| Formula | Space group | Functional | Difference between the lowest direct and fundamental band gaps (E_dir − E_g) in DD-r2SCANH [eV] |
|---|---|---|---|
| BaYO(BO3) | P-6 | DD-r²SCANH with spin-orbit coupling | 0.00 |
| CsNaCdO₂ | #12 | DD-r²SCANH with spin-orbit coupling | 0.05 |